Relaxed structures from a DFT study of the aqueous cleavage of the Ga-O bond of Ga(OH)2(H2O)-OZn(OH)(H2O)2 (a cluster model of an oxide of In, Ga, Zn or Sn, such as IGZO or ITO) by HF; 3 further explicit waters

They can include metastable forms and fragments. Learned potentials proposed many of the starting structures.

An intermediate (1 F, 1 Ga, 16 H, 10 O and 1 Zn atoms, singlet), relaxed in B3LYP-D4 in a continuum of water:
29
pbc="F F F"
O -1.145 2.26 -0.205
Zn -1.123 0.296 0.551
O -1.198 -1.726 1.233
O -3.3 0.292 0.538
O 0.918 0.427 0.806
Ga 2.054 0.632 -0.734
O 1.263 2.405 -1.005
O 3.815 1.264 -0.624
O 1.295 -0.072 -2.334
F 2.736 -1.225 -0.309
O 0.829 -2.954 0.018
O -1.384 0.942 2.623
O -1.136 -0.47 -1.455
H -1.756 2.364 -0.95
H -0.429 -2.231 0.837
H -1.095 -1.794 2.195
H -3.665 -0.608 0.519
H -3.681 0.733 -0.238
H 1.383 2.711 -1.915
H 4.402 0.511 -0.464
H 1.677 -0.945 -2.505
H -0.195 2.391 -0.594
H 1.21 -0.357 1.293
H 1.589 -2.315 -0.101
H 1.206 -3.726 0.465
H -2.13 1.55 2.749
H -0.606 1.425 2.946
H -1.318 -1.421 -1.472
H -0.216 -0.361 -1.866

The reactants' complex (1 F, 1 Ga, 16 H, 10 O and 1 Zn atoms, singlet), relaxed in B3LYP-D4 in a continuum of water:
29
pbc="F F F"
O -0.156 -0.257 2.167
Zn -0.344 -0.234 0.01
O 0.492 -2.201 -0.144
O -0.65 -0.176 -2.107
O 1.534 0.622 -0.22
Ga 1.778 2.134 -1.332
O 0.545 3.34 -0.614
O 1.133 1.565 -2.986
O 3.525 2.703 -1.447
F -2.03 -1.929 2.675
O -0.442 -3.785 1.813
O -2.253 -1.184 0.242
O -1.355 1.678 0.163
H -0.847 -0.903 2.505
H 0.179 -2.831 0.564
H 1.459 -2.179 -0.071
H -1.536 0.14 -2.34
H -0.009 0.46 -2.547
H 0.338 4.076 -1.209
H 1.823 1.176 -3.545
H 3.806 3.155 -0.637
H 0.7 -0.609 2.456
H 1.984 0.705 0.634
H -0.961 -4.532 1.478
H -1.108 -3.148 2.198
H -2.311 -1.504 1.193
H -2.983 -0.556 0.125
H -1.596 1.87 1.082
H -0.715 2.402 -0.108
